First-principles data

HSE06 on r2SCAN geometries gives an O atom (bonded to 2 Ga and 2 Zn; 3.34 Å from the defect) at an O vacancy (charge 0; the missing O was bonded to 3 Ga; nearest metals Ga at 1.6 Å, Ga at 1.7 Å, Ga at 2.3 Å, Ga at 3.2 Å and Ga at 3.3 Å) in amorphous Ga-Zn oxide (Ga:Zn = 5:1) (remark: such values missed their lab check; a learned potential made the glass; includes a lasting rearrangement of the glass) a ¹⁷O quadrupole coupling C_Q (eQV_zz/h) of -3.67 MHz.
r2SCAN with semicore states gives an O atom (bonded to 3 In at 2.07 to 2.11 Å) in In$_2$O$_3$ in the amorphous phase (melt-quench model no. 5, without defects) (remark: such values missed their lab check; a learned potential made the glass) a ¹⁷O quadrupole coupling C_Q (eQV_zz/h) of 6.03 MHz.
HSE predicts that the magnesium-fluorine pair (Mg$_\text{Al}$–F$_\text{O}$) in rhombohedral perovskite LaAlO$_3$ (lowest-energy configuration for each charge state) (remark: rough, as the host's stress is far from linear; the supercell may bias an open shell's anisotropy; not checked against measurements) has a ΔE^f (q = +2, E$_F$ = E$_v$, hydrostatic, ΔV/V$_0$ = -1.5%) of 172 meV, a ΔE^f (q = +2, E$_F$ = E$_v$, hydrostatic, ΔV/V$_0$ = +1.5%) of -176 meV, a formation energy at +2% (001) biaxial strain relative to the unstrained crystal, charge state +2, Fermi level at the valence band maximum of -380 meV, a formation energy at -1% strain under [100] uniaxial stress relative to the unstrained crystal, charge state +2, energetically most favourable orientation, Fermi level at the valence band maximum of 214 meV and a formation energy at +1% strain under [100] uniaxial stress relative to the unstrained crystal, charge state +2, energetically most favourable orientation, Fermi level at the valence band maximum of 12 meV.
r2SCAN+rVV10 on rescaled rev-vdW-DF2 geometries gives interstitially dissolved fluorine just under the stepped (211) face of rhodium (4 F adatoms per cell (5.6 nm⁻²), the most weakly bound one moved to its preferred site between 2.15 and 4.3 Å deep while the rest remain adsorbed) (remark: the same calculation in rev-vdW-DF2 missed its lab check on pure metals; the slab may have a lower magnetic state) an energy with respect to surface-adsorbed F of 4.76 eV.
ωB97M-V/SMD//B3LYP-D4 with no outer waters predicts that the [Ce(CH$_3$O$_3$S)(H$_2$O)$_8$]2+ cation in aqueous media (tricapped trigonal prismatic, doublet, ligand bound by 1 sulfuryl O; ligand, in any protonation state: methanesulfonate) has an ε$_{HOMO}$ of -9.230 eV, a lowest virtual orbital energy ε$_L$ (possibly a diffuse state) of 0.249 eV, a continuum solvation energy of -985.2 kJ/mol and a dipole moment μ about the centre of mass of 18.13 D.
r2SCAN molecular dynamics gives one impact of a neutral 35 eV Ar atom on rearranged form of amorphous SiO2 with F (incident along the normal, aimed at a point 0.1 Å from the highest Si atom, on a line that passes 0.89 Å from F 0.8 Å above the top and 0.10 Å from Si 0.4 Å below the top, slab at 0 K, depths below the host's highest atom, negative above it) (remark: one trajectory, not a mean; a learned potential made the glass) a distance from the projectile to the nearest atom at 34.9 fs of 1.80 Å, a distance from the projectile to the nearest atom at 51.2 fs of 2.48 Å, a distance from the projectile to the nearest atom at 65.7 fs of 3.15 Å and a distance from the projectile to the nearest atom at 80.3 fs of 3.71 Å.
rev-vdW-DF2 gives the band of the O-H stretch of weakly hydrogen-bonded OH bonded to two Zn (one mode per cell) at the reacting site before the step O-H* + O-SiH3* → (O)2SiH2* + H2 (earlier: SiH3(NiPr2) binds at O-H and loses NiPr2 as HNiPr2) on a-InGaZnO$_4$ (6.9 OH/nm²) (cell area 1.2 nm²) (remark: such values missed their lab check in r2SCAN+rVV10; one small patch, and a learned potential made the glass) a harm. freq. of 3494 cm⁻¹.
HSE06 on r2SCAN geometries gives an O atom (neighbours Ga at 1.89 Å (which has 3 O), Zn at 1.99 Å (4 O), Zn at 2.01 Å (4 O), Zn at 2.20 Å (5 O); 3.11 Å from the defect) at an O vacancy (charge +1; the missing O was bonded to 1 In and 2 Ga; nearest metals In at 1.4 Å, Ga at 2.0 Å, Ga at 2.4 Å, In at 3.3 Å and Zn at 3.5 Å) in a-InGaZnO (In:Ga:Zn = 2:3:1) (remark: a learned potential made the glass; this form is never the stable one in HSE06) an atomic s spin population ρ$_s$ in the PAW sphere of 0.005 electrons and a p contribution to the atom's net spin in its projector augmented-wave (PAW) sphere of 0.051 electrons.
r²SCAN gives InAs (space group F-43m) doped with Ca to 1.1×10²¹ cm⁻³ (6.25% substitution of In) (periodically repeated neutral impurity, at the pure host's r2SCAN+rVV10 lattice constants, SOC not included) (remark: the same calculation in HSE06 missed its lab check) a shift of the absorption edge to higher energy of 0.748 eV, an optical effective mass of holes m*$_{opt}$ of 0.661 mₑ and an unscreened plasma frequency of 1.52 eV.
r2SCAN ΔSCF on r2SCAN+rVV10 geometries gives an N atom (in a molecule with no bond to the surface; bonded to H and 2 C) of intact adsorbed pyrrole on amorphous HfO2 with 6.7 OH per nm² (coverage 0.84 per nm²) (remark: its lab check passed, but had no case like this; one small patch, and a learned potential made the glass) a N 1s BE (vs. E$_{vac}$ of the adsorbate-free surface, one-point calibration to experiment) of 405.23 eV.
LC-ωPBE-D3(BJ)/SMD//B3LYP-D4 predicts that HF$_2$⁻-mediated Sn–O bond scission in the SnO$_2$ model cluster Sn(OH)$_3$-OSn(OH)$_3$ in water (6 additional explicit waters, etchant concentration 1 mol/L, via initial coordination of the entering group to the metal) (remark: this method missed its lab check; includes the metal's uptake of water; the metal may hold too few waters; forms with a further bridge, which can be much lower, were left out) has a ΔG(separated reactants → reactant complex) at 25 °C of -123.6 kJ/mol, an activation free energy ΔG‡ from the isolated reactants to TS1 at 25 °C (H transfer with formation of the Sn-F bond) of -73.4 kJ/mol, a relative Gibbs energy of intermediate 1 (bond intact, new group other than H2O on the metal center, 25 °C, separated reactants = 0) of -134.2 kJ/mol, a ΔG of TS2 vs. separated reactants (Sn–F formation, 25 °C) of -95.3 kJ/mol, a Gibbs free energy change at 25 °C from the separated reactants to the second intermediate, with the bond intact and a new non-water ligand on the metal center of -161.5 kJ/mol and a ΔG(TS3, H transfer) vs. separated reactants at 25 °C of -104.3 kJ/mol.
G0W0@ωB97X-D3(BJ)//ωB97X-D3(BJ) gives gaseous PtCl4 (name: platinum tetrachloride) (remark: not checked against measurements) a negative of the energy of occupied level 13 relative to vacuum, counted from the highest, degenerate levels grouped of 14.9 eV, a negative of the energy of occupied level 14 relative to vacuum, counted from the highest, degenerate levels grouped of 15.4 eV, a negative of the energy of occupied level 15 relative to vacuum, counted from the highest, degenerate levels grouped of 15.8 eV, a negative of the energy of occupied level 16 relative to vacuum, counted from the highest, degenerate levels grouped of 15.8 eV, a negative of the energy of occupied level 17 relative to vacuum, counted from the highest, degenerate levels grouped of 15.8 eV and a negative of the energy of occupied level 18 relative to vacuum, counted from the highest, degenerate levels grouped of 16.2 eV.
harmonic transition-state theory on optB88-vdW//rev-vdW-DF2 predicts that the reaction Co(CH2CHCH2)(CO)* → Co(CH2CHCH2)* + CO* on Co/Si-terminated CoSi2(110) (remark: the same calculation in rev-vdW-DF2 missed its lab check on barriers) has a lg(k$_{fwd}$/s⁻¹) at 200 °C of 10.6, a lg(k$_{fwd}$/s⁻¹) at 300 °C of 11.0, a lg(k$_{fwd}$/s⁻¹) at 400 °C of 11.3 and a log10 of the backward rate constant in site⁻¹ s⁻¹ at 300 °C and unit coverages of 1.6.
LAK on r2SCAN geometries gives an O atom (bonded to 2 In and 1 Ga; 3.86 Å from the defect) at interstitial H (charge +1; as a hydroxyl; nearest metals In at 2.4 Å, Zn at 2.6 Å, In at 2.6 Å, In at 2.9 Å and Ga at 3.0 Å) in a-InGaZnO (In:Ga:Zn = 3:1:1) (remark: such values missed their lab check; a learned potential made the glass) a ¹⁷O quadrupole coupling C_Q (eQV_zz/h) of 4.03 MHz.
ωB97M-V/C-PCM//B3LYP-D4 gives the aqueous cleavage of the Ge-Ge bond of Ge(OGeH3)(GeH3)2-GeH3 (a cluster model of germanium under its native oxide) by water (pure water, 3 explicit water molecules added, via the associative pathway) (remark: this method missed its lab check; the change with temperature is unreliable; ωB97M-V's barriers for Ge and SiGe are far above those from measured etch rates) a log10 of the Eyring rate constant per bond (s⁻¹) in pure water at 80 °C of -11.2 and a log10 of the Eyring rate constant per bond (s⁻¹) in pure water at 160 °C of -8.5.
HSE06 ΔSCF gives a Hf atom (bonded to 6 O at 2.04 to 2.24 Å and 1 Hf at 3.73 Å; 2.1 Å from the defect's centre; 6.0 Å into the amorphous HfO2 from the other interface) at an O vacancy (charge 0; 4.4 Å into the amorphous HfO2 from the interface) in a stack of a-HfO$_2$-coated a-In$_3$GaZn$_2$O$_8$ (remark: atoms' shifts narrowly missed their lab check; one small model of the interface; the frozen core made Hf's shifts 21% too large in test molecules) a Hf 4f binding energy shift with respect to the same atom without the defect of -0.56 eV.
PBEsol on HSE06 geometries gives the vacancy-tungsten pair (V$_\text{Hf}$–W$_\text{Hf}$) in hafnium zirconium oxide HfZrO$_4$ [Pc] (polar orthorhombic phase, Hf and Zr in alternate (001) planes, charge -3, spin 1/2, about C1 symmetry, nucleus: Zr with 7 O at 2.03 to 2.26 Å, 3.42 Å from the atom with the most spin) (remark: not checked against measurements; the sign means little, as η is near 1) a C$_Q$(⁹¹Zr) of -22.2 MHz.
ωB97M-V/SMD//B3LYP-D4 with no outer waters gives [Fe(C$_2$O$_4$)(OH)(H$_2$O)$_3$]⁻(aq) (octahedral, quintet, ligand bound by 2 carboxyl O; ligand, in any protonation state: oxalate) a minimum WBI of the Fe–O bonds to the ligand's carboxyl donor atoms of 0.15, a Fe–O(ligand carboxyl) Wiberg bond order (max.) of 0.18, a Wiberg index for the iron–hydroxide bond of 0.35 and a Wiberg bond order between Fe and coordinated water of 0.12.
HSE gives a zinc substitutional on lanthanum in A-type La$_2$O$_3$ (charge -2, spin 1/2, about Cs symmetry, nucleus: O with 1 Zn at 2.14 Å and 3 La at 2.40 to 2.43 Å, 2.14 Å from the atom with the most spin, mean of 3 alike) (remark: this charge is never the stable one) a l = 1 component of the spin population in the atom's PAW sphere of 0.030 electrons.
transition-state theory on r2SCAN+rVV10 gives the reaction Ta-O + CH3OH → Ta-OCH3 + H-O of one molecule with one Ta-O bond in Ta$_2$O$_5$ glass (one representative bond, d(Ta–O) = 2.11 Å, forming ∠Ta–O–Ta = 104° and 127°, attacked Ta bound to 6 O, leaving O to 3 Ta) (remark: not checked against measurements; a learned potential made the glass; other bonds change too; may be several orders of magnitude too high; the search is unsure in glasses with a metal; the attacked bond doesn't fully break; no tunnelling or back reaction) a base-10 logarithm of the unimolecular rate constant in s⁻¹ for reaction of the pre-reactive complex at 25 °C of 2.7.
rev-vdW-DF2 predicts that the band of the antisymmetric Ru-O stretch of O bonded to four Ru (the lower in wavenumber of 2 such; one mode per cell) at the reacting site after the step RuCp2 → Ru(C5H5)* + C5H5* on Ru(0001)-(2×2)-O (hcp hollow, 1/4 ML) (cell area 1.0 nm²) (remark: not checked against measurements; another conformer than in r2SCAN+rVV10; the product may have lower forms) has a per-cell infrared absorption intensity for light polarized normal to the surface of 0.0 km/mol.
ωB97M-V/SMD//B3LYP-D4 predicts that the aqueous cleavage of the Si-Si bond of SiH(OH)-Si on an edge of a ten-atom silicon cage capped with H, as on a (100) face (a cluster model of silicon), by F⁻ with NH$_4$⁺ (associative mechanism, 3 additional explicit waters, preformed etchant complex at 1 mol/L) (remark: this method missed its lab check) has an E$_{el}$(product complex) − E$_{el}$(separated reactants) of -102.4 kJ/mol.
harmonic transition-state theory on r2SCAN+rVV10//rev-vdW-DF2 predicts that Al(CH$_3$)$_2$Cl* → Al(CH$_3$)Cl* + CH$_3$* on I-precovered, Al-terminated Al$_3$Ti(110) (6.4 I/nm²) (surface cell area 1.4 nm²) (remark: the same calculation in rev-vdW-DF2 missed its lab check on clean surfaces' barriers; the layer has a lower arrangement that the search missed; the barrier may be too high, as the path starts above the reactants' lowest state; the surface itself rearranges; counts from the reactant's rearranged layer; the top may be too high, as its layer is in a higher form than the reactant's; DFT didn't follow the whole path; may be too fast, as any rise to the separated fragments isn't counted) has a log₁₀ of the reaction probability per gas-surface collision at 300 °C, without blocking by the layer of -18.5.
r2SCAN+rVV10 gives zinc blende ZnO with Na on 8.33% of the cation sites and In on 8.33% of the cation sites (stress-free, one quasi-random Zn40Na4In4O48 cell) (remark: not checked against measurements) an energy relative to the wurtzite-type (B4) structure of 15.3 meV per formula unit.